Simulation summary

PBE+D3(BJ) gives bismuth substituting for silicon in rhombohedral silica (space group R32) (substitution level 1/9) a net spin magnetisation per cell of 1 μB and a maximum local spin moment of 0.165 μB.

DFT (PBE) gives a neutral F vacancy in KRbAgAlF6 (space group F-43m) (40-atom cell) a net spin magnetisation per cell of 1 μB and a maximum local spin moment of 0.678 μB.

DFT (r2SCAN) predicts that oxygen substituting for phosphorus in a sheet of boron phosphide (substitution level 1/16) (remark: doubtful) has a net spin magnetisation per cell of 1 μB.

hybrid DFT (HSE06) gives Cd substituting for Al in GaAlAsSb (space group P3m1) (1 in 9) a net spin magnetisation per cell of 1 μB and a maximum local spin moment of 0.078 μB.

PW91 gives a neutral silicon-site vacancy in orthorhombic SnSiO₄ (space group C222₁) (24-atom simulation cell) a net spin magnetisation per cell of 4 μB and a maximum local spin moment of 1.048 μB.

mBJ predicts that N substituting for O (4-fold site) in M'-YTaO4 (space group P2/c) (12.5% N) has a net spin magnetisation per cell of 1 μB and a maximum local spin moment of 0.538 μB.

mBJ gives antimony substituting for sulfur in hexagonal Zr₂N₂S (space group P6₃/mmc) (substitution level 1/8) (remark: doubtful: the moment doesn't fit the electron count, so bands are partly filled on this k-mesh) a net spin magnetisation per cell of 0.555 μB and a maximum local spin moment of 0.150 μB.

DFT (PBEsol) predicts that nitrogen substituting for oxygen (4-fold site) in hexagonal AlRhO₃ (space group P6₃/mmc) (with 16.7% nitrogen) (remark: doubtful: the moment doesn't fit the electron count, so bands are partly filled on this k-mesh) has a net spin magnetisation per cell of 0.632 μB and a maximum local spin moment of 0.322 μB.